Computed values

With HISS+SOC, we obtain for the (11-20) surface of InAsF6 (space group R-3) (7.6 Å film) an E_vac − E_CBM of 3.09 eV.
With DFT-PBEsol, we obtain for a (100) slab of InGaAl2P4 (indium gallium aluminum phosphide) (space group I-42m) (film thickness 5.6 Å) an E_vac − E_CBM of 4.21 eV.
With MGGAC, we obtain for a (100)-oriented diindium trisulfide surface (space group Imm2) (film thickness 11.8 Å) an E_vac − E_CBM of 4.40 eV.
With DFT (LDA), we obtain for a (11-20) slab of SrCuAs (strontium copper arsenide) (space group P63/mmc) (film thickness 6.3 Å) an E_vac − E_CBM of 3.88 eV.
With hybrid DFT (HSE06), we obtain for the (10-10) surface of La3BiSe2 (space group P-3m1) (3.8 Å film) (remark: doubtful) an E_vac − E_CBM of 3.67 eV.
With DFT (r2SCAN), we obtain for Mg substituting for Ga in a sheet of InGaSSe (1 in 9) an E_vac − E_CBM of 5.23 eV.
Calculations on a (100) slab of SrCrMn2F8 (strontium chromium manganese fluoride) (space group Cmmm) (film thickness 10.5 Å) with r²SCAN+rVV10 (remark: not the ground state) yield an E_vac − E_CBM of 3.15 eV.
Calculations on a (110) slab of RbKMnF6 (rubidium potassium manganese fluoride) (space group F-43m) (film thickness 11.8 Å) with vdW-DF-C09 yield an E_vac − E_CBM of 4.53 eV.
With TPSS, we obtain for the (11-20) surface of AlBNP (space group P3m1) (9.5 Å film) an E_vac − E_CBM of 3.35 eV.
Calculations on a (11-20)-oriented PtSrPoO6 surface (space group P312) (film thickness 8.1 Å) with HISS yield an E_vac − E_CBM of 5.60 eV.
Calculations on a (010) slab of Hg2ZnTe3 (mercury zinc telluride) (space group Cc) (film thickness 13.5 Å) with N12 yield an E_vac − E_CBM of 4.07 eV.
With HISS, we obtain for a 2D sheet of cupric sulfate an E_vac − E_CBM of 5.34 eV.
Calculations on a (100)-oriented Pb3SSe2 surface (space group P21/m) (film thickness 14.8 Å) with hybrid DFT (HSE06) yield an E_vac − E_CBM of 3.83 eV.
Calculations on a (110)-oriented Zn3S2Se surface (space group Cmc21) (film thickness 11.3 Å) with r²SCAN+SOC yield an E_vac − E_CBM of 3.41 eV.
With BEEF-vdW, we obtain for a (001) slab of MgFeF4 (magnesium iron fluoride) (space group C2/c) (film thickness 7.1 Å) an E_vac − E_CBM of 4.85 eV.
With N12-SX, we obtain for a (110) slab of Cs2LuAgF6 (cesium lutetium silver fluoride) (space group Fm-3m) (film thickness 9.7 Å) an E_vac − E_CBM of 2.78 eV.
With DFT (LDA), we obtain for a 2D sheet of Sc2CF2 an E_vac − E_CBM of 4.35 eV.
With HSEsol, we obtain for the (110) surface of BaPdS2 (space group Cmcm) (17.0 Å film) an E_vac − E_CBM of 2.72 eV.
Calculations on a (010)-oriented SnZnCu2SeTe3 surface (space group Cm) (film thickness 12.7 Å) with DFT (LDA) yield an E_vac − E_CBM of 4.47 eV.
With r²SCAN+D3(BJ), we obtain for a (010) slab of RbKSe5 (rubidium potassium selenide) (space group Cm) (film thickness 21.0 Å) an E_vac − E_CBM of 3.49 eV.
With DFT (r2SCAN), we obtain for the (110) surface of SrAsH (space group P21/m) (6.3 Å film) an E_vac − E_CBM of 2.28 eV.
With vdW-DF2, we obtain for a 2D sheet of In2PbF4 (indium lead fluoride) an E_vac − E_CBM of 2.80 eV.
With r²SCAN+rVV10, we obtain for a (010) slab of LaCuO3 (lanthanum copper oxide) (space group Ama2) (film thickness 6.3 Å) an E_vac − E_CBM of 3.95 eV.
Calculations on a 2D sheet of ScTaS4 (scandium tantalum sulfide) (space group P2/m) (1L) with r²SCAN-L yield an E_vac − E_CBM of 5.84 eV.
With LDA+U, we obtain for a slab cut parallel to the (100) plane of Pb2SnS3 (lead tin sulfide) (roughly 8 Å in thickness, corresponding to a {110} face of the cubic parent) an E_vac − E_CBM of 3.71 eV.
With hybrid DFT (HSE06), we obtain for a (010)-oriented Al2Ge2O7 surface (space group P21/c) (film thickness 14.4 Å) an E_vac − E_CBM of 4.05 eV.
With BEEF-vdW, we obtain for a (001) slab of ScGa2AlO6 (scandium gallium aluminum oxide) (space group C2/c) (film thickness 5.2 Å) an E_vac − E_CBM of 4.50 eV.
With DFT-PBEsol, we obtain for a (010)-oriented AgH3NBr surface (space group P21/m) (film thickness 8.9 Å) an E_vac − E_CBM of 2.74 eV.
Calculations on a 2D sheet of stannous selenide with BLYP yield an E_vac − E_CBM of 2.96 eV.
With hybrid DFT (HSE06), we obtain for a (100)-oriented Ag2GeSSe2 surface (space group Cmc21) (film thickness 18.2 Å) an E_vac − E_CBM of 4.43 eV.
Calculations on a (100) slab of YSc4N5 (yttrium scandium nitride) (space group I4/m) (film thickness 14.4 Å) with DFT (r2SCAN) yield an E_vac − E_CBM of 2.96 eV.
With WC, we obtain for a (010) slab of SrNi2ZnF8 (strontium nickel zinc fluoride) (space group Cmmm) (film thickness 10.5 Å) an E_vac − E_CBM of 5.14 eV.